* ScPd intermetallic in Pm-3m: BLYP lattice constant a 3.356 Å; vs lab value: a = 3.282 Å (CsCl type)
* Ga<sub>3</sub>O<sub>14</sub>Si<sub>2</sub>Sr<sub>3</sub>Ta in P321: r2SCAN static permittivity 13.5; vs lab value: static permittivity = 11.8 (langasite type, single crystal, along a, 298 K)
* perovskite O<sub>3</sub>TiY: HSE06+D3 (remark: the highest of several in any direction) LO phonon at Γ 711 cm⁻¹
* barium tin sulfide (Ba<sub>8</sub>Sn<sub>4</sub>S<sub>15</sub>) in Pca2<sub>1</sub>: B3LYP lattice constant a 29.450 Å, lattice constant b 8.881 Å, lattice constant c 25.909 Å